DFT results

When Nb$_{2}$W$_{3}$C$_{2}$N$_{3}$ [P$\bar{6}$m2, #187] ((0001) plane strained biaxially by -2%) is calculated with DFT (PBE), the cell volume per atom is 10 A^3/atom. When In$_{2}$AlAs$_{3}$ [Pm, #6] is calculated with r2SCAN meta-GGA, the a-axis lattice constant is 7.299 Å, the b-axis lattice constant is 4.213 Å, the lattice parameter c is 10.32 Å, the crystallographic density D$_{x}$ is 5.038 g/cm³, the average nearest-neighbor distance ⟨d$_{NN}$⟩ is 2.534 Å and the ∠(a, c) of the conventional cell is 90.05 deg. We ran DFT (PBEsol) on an isolated sheet of germanium telluride (GeTe) (remark: without LO-TO splitting) and found that its ω$_{max}$(Γ) is 204 cm^-1. When SnSi$_{2}$O$_{6}$ [C222, #21] is calculated with DFT (PBE), the effective mass of electrons is 0.63 m0. When zinc-blende Si$_{0.5}$Ge$_{0.5}$ is calculated with GFN1-xTB (tight binding), the G$_{VRH}$ is 39.21 GPa, the E$_{VRH}$ is 100.4 GPa and the ΔE relative to P3m1 is -17.36 meV per atom. When LiNbNCl [P$\bar{6}$m2, #187] is calculated with revTPSS, the calculated band gap is 0.0 eV. When In2Hf2O7 [C2/m] (at 6 GPa) is calculated with DFT (PBEsol), the cell volume per atom is 12 A^3/atom. We ran DFT (PBE) on ordered CdS$_{0.5}$Se$_{0.5}$ [Pmc2$_{1}$, #26] (Pmc21 configuration, 25% heteroatomic pairs) and found that its cell volume per atom is 28 A^3/atom.